At the RPBE level, a vacancy–In defect pair (VTi–InTi) in C54-TiSi2 (ground-state configuration along the migration path) (remark: a rival form or path lies close; not checked against measurements) shows a lowest eigenvalue of the elastic dipole tensor (positive for lattice expansion) of 1.3 eV, a median of the three elastic dipole tensor eigenvalues (positive when the crystal tends to expand) of 8.5 eV and a largest principal value of the elastic dipole tensor (positive for lattice expansion) of 11.1 eV.
At the r2SCAN+rVV10 level, Al/F co-substituted rutile TiO2 (1 Ti-site Al and 1 O-site F per 8 f.u.) ((110) layer lattice-matched by strain to RuO2, lowest in energy of the arrangements tried, Cm space group) (remark: not checked against measurements) shows a strain energy relative to the unstrained cell of 94.1 meV per formula unit, a mean in-plane stress (positive for tension) of 6.2 GPa, a film in-plane strain set through the basal cell parameter (positive in tension) of -2.29 % and a strain applied to the film plane via the c lattice parameter (tension positive) of 5.54 %.
At the PBEsol at r2SCAN's lattice level, interstitial C next to interstitial N in diamond cubic Si [Fd-3m] (charge 0, Cs symmetry, local vibrational mode: the 2nd highest of 6, shared by the defect's N and C) shows a harmonic frequency calculated in the 64-atom host supercell with one k-point of 994 cm⁻¹.
At the r2SCAN+rVV10//rev-vdW-DF2 level, an adlayer of dmbd on Ru(0001) (1.59 nm² cell, dmbd: 2,3-dimethylbutadiene) (remark: not checked against measurements; a forced packing, past saturation; lies above a mixture of thinner and denser layers in rev-vdW-DF2) shows a mean adsorption energy (per adsorbate, negative for favorable adsorption) at a surface density of 3.1 nm⁻² of -1.87 eV.
At the HSE06 on r2SCAN geometries level, P63mc 4H-SiC with 1.56% substitution of Si by Al (7.6×10²⁰ cm⁻³) (neutral dopant in a periodic supercell, hexagonal site with 4 C neighbors, undoped r2SCAN lattice parameters, 3m site symmetry, without SOC) (remark: not checked against measurements; another form is close in energy, and other methods may prefer it) shows a band velocity at the Fermi surface normalized to the undoped band's (corrected for the dopant array's band folding) of 0.98, a band-unfolding weight on the Fermi surface of 83 %, an aluminum admixture in the band at the Fermi energy of 2.1 % and a projected weight of the undoped band on the atom to be replaced, at the Fermi surface of 0.4 %.
According to r2SCAN meta-GGA, a vacancy of O next to interstitial H in Cu2O [Pn-3m] (charge +1, D2d but nearly Td symmetry, atom: the defect's H, with 4 Cu as neighbours) (remark: the H fills the vacancy) has an on-site force constant along the stiffest axis (all other atoms fixed) of 6.37 eV/Å², an on-site force constant along the intermediate principal axis (all other atoms fixed) of 6.34 eV/Å², a minimum principal value of the onsite force-constant tensor Φii (all other atoms clamped) of 5.61 eV/Å² and an EZP(H) − EZP(D) in the harmonic approximation of 69 meV.
According to ωB97M-V//ωB97X-D3(BJ), the gas-phase reaction ZnCl2(AsH3)⁻ → ZnCl2⁻ + AsH3 (remark: not checked against measurements) has a ΔE_diss(0 K) of 0.11 eV.
According to RPBE//r2SCAN+rVV10, benzaldehyde adsorbed on bare (110) face of tungsten (1.13 nm² supercell) (remark: not checked against measurements) has a molecular E_ads, negative for exothermic adsorption of -2.15 eV.